First-principles data

1. YMn2Si2 (I4/mmm), (116) surface: DFT-r2SCAN work function φ 3.73 eV
2. Bi₈Te₇ (C2/m): r²SCAN+rVV10 cell volume per atom 34.9 Å^3/atom